Compound  Symmetry  Functional  Result
AgF6InNa  P42nm  HSE06  maximum absolute site-projected moment within Ag spheres 0.66 μ_B
CaO6Ra2Ru  Fm-3m  r²SCAN  absolute value of eQV_zz/h at the oxygen nucleus 2.58 MHz; highest nuclear quadrupole resonance frequency of oxygen 0.741 MHz
Sr(OH)Cl·4H2O  P-1  r²SCAN  r²SCAN bandgap excluding SOC 5.40 eV
Mo2O11Ta2  R-3m  r²SCAN+rVV10  principal EFG component V_zz at the Ta site 4.09 ×10²¹ V/m²; EFG asymmetry parameter η at the Ta site 0.00; absolute value of eQV_zz/h at the tantalum nucleus 313 MHz; highest nuclear quadrupole resonance frequency of tantalum 67.1 MHz; principal EFG component V_zz at the Mo site -1.50 ×10²¹ V/m²; EFG asymmetry parameter η at the Mo site 0.00
Ge6V6Zr  P6/mmm  r²SCAN  ρ × λ (worst axis) 32.5 ×10⁻¹⁶ Ω m²
InMg3  Pmmm  r²SCAN  unscreened plasma frequency 7.61 eV; RMS Fermi velocity 11.8 ×10⁵ m/s; λ × ρ_0 10.5 ×10⁻¹⁶ Ω m²; ω_p,min 7.29 eV; maximum plasma frequency 7.84 eV; resistivity scaling figure of merit ρλ for the best axis 10.1 ×10⁻¹⁶ Ω m²
AsFS5  P1  r²SCAN+rVV10  E above hull 101 meV per atom; cohesive energy (E_coh) 3.14 eV per atom; density 2.65 g/cm3
Cl6CsK2Np  P21/c  r²SCAN+U  absolute value of eQV_zz/h at the potassium nucleus 1.78 MHz; highest nuclear quadrupole resonance frequency of potassium 1.02 MHz